[LDA + Kubo-Greenwood on PBEsol geometries] Al (Fm-3m), randomly placed Nb atoms on Al sites, 5.8 per 100 lattice sites, atoms at rest, averaged over directions: residual electrical resistivity = 41.5 uOhm cm, residual electrical resistivity normalized by defect concentration = 7.2 μΩ cm per % of sites
[PBEsol + Kubo-Greenwood] iridium (Fm-3m), randomly distributed S_Ir substitutional defects, concentration of 2.9 per 100 host sites, no thermal vibrations, isotropic average (remark: not fully relaxed): residual electrical resistivity = 14.4 uOhm cm, residual electrical resistivity normalized by defect concentration = 5.0 μΩ cm per % of sites